CaMgIn (space group P4/nmm), (100) surface, 13.3 Å film by r2SCAN → ⟨d_NN⟩ 3.080 angstrom, height difference between the highest and lowest nuclei in the film 11.01 angstrom, minimum distance between any two atoms 2.973 angstrom
CsVSe2 (001) (space group C2/c), 5.3 Å film by PBEsol+SOC → theoretical bandgap 0.8 eV
La4YSe5 (110) (space group I4/mmm), 6.0 Å film by vdW-DF2 (remark: doubtful: it includes the strain energy of another functional's geometry) → specific surface energy 0.4 J/m^2
CoPdNi (100) (space group C2/m), 21.3 Å film by r2SCAN → ⟨d_NN⟩ 2.452 angstrom, height difference between the highest and lowest nuclei in the film 19.55 angstrom, minimum distance between any two atoms 2.288 angstrom